When Al-site W in alpha-aluminum(III) oxide is calculated with HSE, the emission width at 300 K (hole capture at charge 0) is 0.77 eV. We ran DD-RSH-CAM on Zr-site Ti in zirconium(IV) oxide (Pca21) (remark: this method missed its lab check on levels) and found that its emission width at 300 K (hole capture at charge -1) is 0.75 eV. We ran DD-RSH-CAM on Mg-site Co in magnesium monoxide (Fm-3m) (remark: this method missed its lab check on levels) and found that its emission width at 300 K (electron capture at charge +1) is 0.86 eV. We ran DD-RSH-CAM on Ta on Si's site in α-Si3N4 (P31c) (on the 6c site with 4 N neighbours at a mean 1.74 Å) (remark: this method missed its lab check on levels) and found that its emission width at 300 K (hole capture at charge 0) is 0.67 eV. When B-site Pt in h-boron nitride (P63/mmc) is calculated with DD-RSH-CAM, the emission width at 300 K (hole capture at charge -1) is 0.57 eV. When Ta on Ga's site in β-Ga2O3 (C2/m) (on the 4i site with 6 O neighbours at a mean 2.00 Å) is calculated with DD-RSH-CAM (remark: a lower state may be missing), the emission width at 300 K (hole capture at charge +1) is 0.74 eV. We ran DD-RSH-CAM on interstitial Ru in 2H-MoSe2 (P63/mmc) (remark: a lower state may be missing; this method missed its lab check on levels) and found that its emission width at 300 K (electron capture at charge +1) is 0.17 eV. We ran HSE on N on O's site in monoclinic HfO2 (P21/c) (on the 4e site with 3 Hf + 1 O neighbours at a mean 2.19 Å) (remark: not checked against measurements) and found that its emission width at 300 K (electron capture at charge 0) is 0.70 eV.